r2SCAN+rVV10 run on Tl4Y3PuSe8 (R-3m) finished: average Bader charge of Tl = 0.57 e, average Bader charge of Y = 1.95 e, average Bader charge of Pu = 1.71 e, average Bader charge of Se = -1.23 e
DFT-r2SCAN run on Tc2Al (I4/mmm) finished: average Bader charge of Tc = -0.89 e, average Bader charge of Al = 1.77 e
DFT-r2SCAN run on ZrPdAuGa (F-43m) finished: average Bader charge of Zr = 1.76 e, average Bader charge of Pd = -0.88 e, average Bader charge of Au = -1.14 e, average Bader charge of Ga = 0.26 e
DFT-r2SCAN run on Mg8Au2Sn (Cm) finished: average Bader charge of Mg = 1.42 e, average Bader charge of Au = -4.09 e, average Bader charge of Sn = -3.22 e